DFT results

We ran MEAM (force field) on L12 TiCo3 (Pm-3m) (-0.75% biaxial strain in the (001) plane) and found that its energy relative to the unstrained cell is 1.197 meV/atom and its mean in-plane stress, positive in tension is -2.193 GPa.

We ran vdW-DF-C09 on Pt3B2 (#167) and found that its volume is 12.2 Å³ per atom.

We ran LDA on ScVO4 (Cmcm) and found that its electron effective mass is 1.02 electron masses.

We ran Stillinger-Weber (force field) on ordered Hg0.75Zn0.25S0.75Se0.25 (#156) and found that its bulk modulus is 73 GPa.